formula & symmetry & case & functional & remark & result \\
\hline
Si(OSiH3)(OH)2-Cl + HF2⁻ (aqueous Si–Cl cleavage, cluster model of residual Cl in SiO2) & - & explicit solvation by 3 further H2O, 1 mol dm⁻³ etchant, by an associative mechanism & ωB97M-V/SMD//B3LYP-D4 & this method missed its lab check; the change with temperature is unreliable & Δ‡G at 80 °C (greatest increase from the reactants or any preceding local minimum) 36.0 kJ/mol; base-10 logarithm of the per-bond Eyring rate in s⁻¹ at 80 °C and an etchant concentration of 1 mol L⁻¹ 7.5 \\
the reaction HCl* + O* → OH* + Cl* on Mo(110) & - & - & optB88-vdW//rev-vdW-DF2 & not checked against measurements & ΔE_rxn (species adsorbed separately) -1.35 eV \\
InP & F-43m & shear displacement of 1/2[1-10] across the (111) slip plane, shuffle set, n = 2×10²⁰ cm⁻³ & r²SCAN & not checked against measurements & unstable stacking-fault energy, relaxed only along the normal 978 mJ/m²; fraction of the full slip at which the generalized stacking fault energy peaks, relaxed only along the normal 0.5; τ_max (relaxed only along the normal) 7.80 GPa \\
wz-AlN:Zn,Zr with 8.33% Zn and 8.33% Zr as percentages of all cation sites & - & single-domain (0001) epitaxial film, +1% biaxial strain, alloy modeled by one Al40Zn4Zr4N48 SQS & GGA-PBEsol & not checked against measurements & piezoelectric coefficient e33 2.10 C m⁻²; piezoelectric coefficient e31 -0.64 C m⁻²; piezoelectric coefficient e15 -0.28 C m⁻²; effective piezoelectric stress coefficient e31,f of a clamped film -1.52 C m⁻² \\